Simulation summary

[r²SCAN+rVV10] MoO2Cl2 adsorbed on bare rutile TiO2(110), coverage 0.87 per nm², intact (remark: not checked against measurements; depends on the slab's thickness; at best metastable, as a reacted form is lower in r2SCAN+rVV10): binding energy to the surface (negative if bound) = -1.51 eV
[ωB97M-V//r²SCAN+rVV10] amorphous SiO2 bearing 4.1 OH per nm², with adsorbed B2H6, coverage 0.69 × 10¹⁴ cm⁻², molecular state (remark: the same calculation in r2SCAN+rVV10 missed its lab check; one small patch, and a learned potential made the glass; the surface is metastable, as it has a lower form): binding energy to the surface (negative if bound) = -0.41 eV
[RPBE-D3//r²SCAN+rVV10] AlMe3 adsorbed on amorphous Si2N2O with 1.7 NH2, 3.4 OH and 3.4 NH per nm², coverage 0.85 × 10¹⁴ cm⁻², molecular state (remark: not checked against measurements; one small patch, and a learned potential made the glass; counts from the monomer, though the vapour can be largely dimers; the surface is metastable, as it has a lower form): binding energy to the surface (negative if bound) = -1.18 eV
[r²SCAN+rVV10] butanal adsorbed on TiN(111), with a full layer of O in the places of the next N, and H on one O in three, coverage 1.08 × 10¹⁴ cm⁻², molecular state (remark: not checked against measurements; an idealized termination; at best metastable, as a reacted form is lower in r2SCAN+rVV10): binding energy to the surface (negative if bound) = -0.80 eV
[RPBE//rev-vdW-DF2] MoBr3 adsorbed on Si-terminated tetragonal MoSi2(112) (remark: the same calculation in rev-vdW-DF2 missed its lab check): ΔE_ads (negative for stable adsorption) = -3.67 eV, formation energy referenced to solid Mo and gas-phase HBr and H2 = -3.32 eV
[rev-vdW-DF2//r²SCAN+rVV10] EtOH adsorbed on hydroxylated bixbyite In2O3(111), with 3.4 bridging OH per nm², coverage 0.56 × 10¹⁴ cm⁻², molecular state (remark: not checked against measurements): binding energy to the surface (negative if bound) = -1.10 eV
[ωB97M-V//r²SCAN+rVV10] Zr(NMe2)4 adsorbed on bare α-Al2O3(0001), coverage 0.73 × 10¹⁴ cm⁻², molecular state (remark: not checked against measurements): binding energy to the surface (negative if bound) = -6.64 eV
[rev-vdW-DF2] AlH(CH3)Cl on the Al-terminated (110) surface of Al3Ta (remark: this method missed its lab check): ΔE_ads (negative for stable adsorption) = -2.00 eV, formation energy w.r.t. Al(s) + CH4(g) + HCl(g) + H2(g) = -2.03 eV
[r²SCAN+rVV10] CoCp2 adsorbed on bare NiSi(010), in the setting Pnma, whose b is the shortest axis, coverage 0.89 per nm², intact (remark: not checked against measurements; partly dissociated, with a bond stretched by over 18%; the thin slab distorts; the surface is metastable, as it has a lower form): binding energy to the surface (negative if bound) = -1.74 eV
[rev-vdW-DF2] Mo((CH3)3CN)2(N(CH3)2)2 adsorbed on Mo(110) precovered with 9.1 NH per nm², 1.75 nm² cell (remark: this method missed its lab check on clean surfaces; it may split as it lands): ΔE_ads (negative for stable adsorption) = -1.04 eV
[optB88-vdW//rev-vdW-DF2] CH3CH(CH3)CH3 adsorbed on NiAl(110) exposing both Al and Ni atoms (remark: the same calculation in rev-vdW-DF2 missed its lab check): ΔE_ads (negative for stable adsorption) = -0.45 eV, formation energy with CH4(g) and H2(g) as reference states = 1.45 eV
[r²SCAN+rVV10//rev-vdW-DF2] Cu(111) with adsorbed CH3NCO (remark: the same calculation in rev-vdW-DF2 missed its lab check): ΔE_ads (negative for stable adsorption) = -0.70 eV, formation energy (gas-phase reference states: CH4, NH3, H2O, H2) = 3.51 eV